Computed values

lithium manganese phosphate (LiMnPO4) (space group I2_12_12_1)
functional: r²SCAN+U
elastic shear modulus: 26 GPa
Young modulus: 70 GPa

Ni9Au2O13 (space group Cm)
functional: r2SCAN meta-GGA
elastic shear modulus: 33 GPa
Young modulus: 90 GPa